First-principles data

MVS predicts that the (001) surface of AlCsSe₂ in C2/c (d_slab = 5.5 Å) has a valence band maximum below the vacuum level of 5.25 eV.